Simulation summary

defect complex of Ti_Zn and H near the interface of amorphous Al$_{2}$O$_{3}$ on amorphous InGaZn$_{4}$O$_{7}$, 2.3 Å deep in a-InGaZn$_{4}$O$_{7}$, measured from interface 1 by HSE06 (remark: one site in one model; one charge is only metastable; the glass itself may hold the carrier; includes a wider rearrangement of the stack; a lower state of another sort isn't counted; this method missed its lab check) → ε(+3/+1) − E$_{VBM}$, a-InGaZn$_{4}$O$_{7}$ 2.50 eV